HSE06 on r2SCAN geometries run on InGaZnO4 (amorphous, low density, 5.53 g/cm³), Ga atom (bonded to 5 O; 3.76 Å from the defect) at an O vacancy holding one H (charge +1; as H on metal; the missing O was bonded to 1 Ga and 3 Zn; nearest metals Ga at 1.9 Å, Zn at 2.1 Å, Zn at 2.7 Å, Zn at 3.3 Å and Zn at 3.4 Å) (remark: such values missed their lab check; a learned potential made the glass) finished: quadrupole coupling C_Q of ⁷¹Ga = -11.4 MHz